First-principles data

Task: estimate the r2SCAN+rVV10 result for AlIrSe3 (Pnma).
Answer: E_f -0.64 eV per atom

Task: estimate the r2SCAN result for Ta3Ge (Cmcm).
Answer: E_f -0.27 eV per atom

Q: What does r2SCAN give for SrTa2Si4O14 (Cm)?
A: The E_f is -3.11 eV per atom.

Task: estimate the r2SCAN result for BaRu2Sb2 (I4/mmm).
Answer: E_f -0.53 eV per atom

Q: What does r2SCAN give for BaNd2BeO5 (I4/mcm)?
A: The E_f is -3.31 eV per atom.

Task: estimate the HSE06+D3 result for Mg2GeS3 (P2_1/c).
Answer: E_f -1.18 eV per atom

Task: estimate the r2SCAN result for LaCoS (F-43m).
Answer: E_f -0.74 eV per atom

Task: estimate the r2SCAN result for strontium gallate (SrGa2O4) (P2_1).
Answer: E_f -2.45 eV per atom

Q: What does r2SCAN give for Na4MgN (P4/nmm)?
A: The E_f is -0.16 eV per atom.

Task: estimate the r2SCAN result for Y2CF2 (R-3m).
Answer: E_f -2.65 eV per atom

Q: What does r2SCAN give for Cs2PdC2 (P-3m1)?
A: The E_f is -0.05 eV per atom.

Task: estimate the r2SCAN+rVV10 result for chlorine trifluoride (ClF3) (Pnma).
Answer: E_f -0.73 eV per atom

Task: estimate the r2SCAN+D4 result for Pt4HfS6 (C2/m).
Answer: E_f -0.67 eV per atom

Task: estimate the r2SCAN+rVV10 result for SiO(SeO3) (P21).
Answer: E_f -1.85 eV per atom

Task: estimate the r2SCAN+U result for ferric titanate (Fe2TiO5) (Cmc2_1).
Answer: E_f -2.28 eV per atom
Measurements on Fe2TiO5 (pseudobrookite, Cmcm) find a formation enthalpy of -1753.5 kJ/mol (298 K).

Task: estimate the r2SCAN+rVV10 result for ZrNbWO6(AsO4) (P4_2).
Answer: E_f -2.46 eV per atom

Q: What does r2SCAN give for KYHf3CN4 (R3m)?
A: The E_f is -1.51 eV per atom.

Q: What does r2SCAN give for CdTiO3 (Pna21)?
A: The E_f is -2.52 eV per atom.
In experiments on CdTiO3 (phase not stated), the formation enthalpy is -1231.8 kJ/mol (298 K).

Task: estimate the r2SCAN+rVV10 result for PtSi2As2 (P2_1/c).
Answer: E_f -0.26 eV per atom

Task: estimate the r2SCAN+rVV10 result for Lu3Se4 (I4/mmm).
Answer: E_f -2.01 eV per atom

Q: What does r2SCAN+rVV10 give for Sb2Te (P-3m1)?
A: The E_f is -0.04 eV per atom.

Q: What does r2SCAN+U give for SrMn(CO3)2 (R-3)?
A: The E_f is -2.18 eV per atom.

Q: What does r2SCAN+rVV10 give for Fe2RuTe3Se3 (P2_12_12_1)?
A: The E_f is -0.26 eV per atom.

Q: What does r2SCAN give for NaLaPt2O6 (R3)?
A: The E_f is -1.53 eV per atom.

Q: What does r2SCAN give for SrPtSb (P-6m2)?
A: The E_f is -1.08 eV per atom.

Q: What does r2SCAN give for CsFe2As2 (I4/mmm)?
A: The E_f is -0.41 eV per atom.

Q: What does r2SCAN give for Sc3Sb2Te (Cmcm)?
A: The E_f is -1.23 eV per atom.

Task: estimate the PBEsol result for Ti4MoC5 (I4/m).
Answer: E_f -0.78 eV per atom

Q: What does r2SCAN give for MgNi2V2O8 (Cmce)?
A: The E_f is -2.26 eV per atom.

Task: estimate the r2SCAN+rVV10 result for GaCl2F (Immm).
Answer: E_f -1.88 eV per atom

Task: estimate the r2SCAN result for LiYMgWN4 (Pc).
Answer: E_f -1.18 eV per atom

Q: What does r2SCAN give for Ag3Pb2Sn3P6 (I-43m)?
A: The E_f is -0.03 eV per atom.